First-principles data

Compound, Symmetry, Functional, Remark, Result, experimental value
NiCrO4, Cmcm, r2SCAN, -, maximum on-site magnetic moment 1.58 μB; volume magnetization μ0M 0.00 T; min(E_non-FM) − EFM -15 meV per magnetic atom, -
Fe3Ni13, P-6m2, r2SCAN, -, maximum on-site magnetic moment 3.15 μB; volume magnetization μ0M 1.25 T; magnitude of the spin polarization at the Fermi level 63 %; min(E_non-FM) − EFM 43 meV per magnetic atom, -
MnTi2F9, Cc, r²SCAN+U, the magnetic order is undecided, maximum on-site magnetic moment 4.19 μB; volume magnetization μ0M 0.42 T; min(E_non-FM) − EFM 0.0 meV per magnetic atom, -
Fe4O3F5, Cmcm, r²SCAN+U, -, maximum on-site magnetic moment 3.93 μB; volume magnetization μ0M 0.09 T; min(E_non-FM) − EFM -156 meV per magnetic atom, -
Dy6Mn23, Fm-3m, r2SCAN, 4f moments left out, maximum on-site magnetic moment 3.83 μB; volume magnetization μ0M 0.79 T; magnitude of the spin polarization at the Fermi level 82 %, saturation moment per atom = 1.78 μB
Li3Mn2Cl8, P2/c, r²SCAN+U+rVV10, the magnetic order is undecided, maximum on-site magnetic moment 4.44 μB; volume magnetization μ0M 0.00 T, -
Gd2Cu2Sn, P4/mbm, r2SCAN, -, maximum on-site magnetic moment 7.24 μB; volume magnetization μ0M 1.69 T; magnitude of the spin polarization at the Fermi level 3 %; min(E_non-FM) − EFM 24 meV per magnetic atom, -
TaMnP, Pnma, r2SCAN, -, maximum on-site magnetic moment 2.31 μB; volume magnetization μ0M 0.00 T; magnitude of the spin polarization at the Fermi level 0.00 %; min(E_non-FM) − EFM -114 meV per magnetic atom, -
Gd7Ni2Te2, Imm2, r2SCAN, the magnetic order is undecided, maximum on-site magnetic moment 7.53 μB; volume magnetization μ0M 2.12 T; magnitude of the spin polarization at the Fermi level 5 %; min(E_non-FM) − EFM 2 meV per magnetic atom, -
CrMnP2, Pmc21, r2SCAN, -, maximum on-site magnetic moment 3.00 μB; volume magnetization μ0M 0.00 T; magnitude of the spin polarization at the Fermi level 0.00 %; min(E_non-FM) − EFM -19 meV per magnetic atom, -
tavorite-type V(PO4)F, -, r2SCAN, the magnetic order is undecided, maximum on-site magnetic moment 0.81 μB; volume magnetization μ0M 0.14 T; min(E_non-FM) − EFM 1 meV per magnetic atom, -
CeSCl, Pbca, HSE06+D3, the magnetic order is undecided, maximum on-site magnetic moment 0.98 μB; volume magnetization μ0M 0.15 T; min(E_non-FM) − EFM 0.0 meV per magnetic atom, -